Computed values

DFT-LDA predicts that C20H20F6O4PS12 (P-1) (at 0.5 GPa) has a calculated E_g of 0.0 eV.